{"compound": "amorphous H45B30N25 at 1.892 g/cm³", "method": "r²SCAN", "remark": "a learned potential made the glass", "εs": 5.75}